Simulation summary

| compound | space group | case | method | remark | result |
|---|---|---|---|---|---|
| ScTi₃Fe₈ intermetallic | #160 | Cu on the Fe site (Cu_Fe) (site 1 of 4), 1 out of 24 | r²SCAN | doubtful | length of lattice vector a 4.868 Å; c lattice constant 23.92 Å; average nearest-neighbor distance at the 6-coordinate dopant site 2.484 Å; ΔV/V (per-atom volumes) 0.139 % |
| ordered Ge₀.₅Si₀.₅O₂ | #47 | - | GGA-PBEsol | - | enthalpy of formation -2.20 eV/atom |
| ordered AlAs₀.₆Sb₀.₄ | #160 | P on the As site (P_As) (site 1 of 3), 1 out of 21 | LDA | doubtful: it includes the strain energy of another functional's geometry | substitution energy E_sub -0.13 eV |
| Sc₄Pd₄SnPb intermetallic | #83 | - | r²SCAN | - | V/N 19.3 Å³ per atom |
| Al₂₁Si₂P₁₀As₉ | #1 | closely spaced dopants | r²SCAN-L | doubtful: it includes the strain energy of another functional's geometry | defect pairing energy (negative when pairing is favourable) -0.460 eV |
| LaPd₂GaGe (lanthanum palladium gallium germanide) | #129 | - | GGA-PBEsol | - | elastic stiffness constant C33 151.7 GPa; elastic stiffness constant C44 44.56 GPa; Poisson's ratio from the Hill-averaged bulk and shear moduli 0.388; aggregate compressional wave velocity VP 4.250 km/s; transverse elastic wave velocity in the polycrystal 1.820 km/s; θD from elastic constants 229.6 K |
| InAl₅N₅As | #156 | Pb on the In site (Pb_In), 1 out of 4 | MS-B86bl | - | N(E) within ~0.4 eV of EF 0.087 states/eV per atom |
| MgV₂O₂F₈ | - | neutral vanadium vacancy (Vac_V) in a sheet, calculated in a cell of 26 atoms | GGA-PBEsol | doubtful | conduction band minimum below the vacuum level 9.03 eV |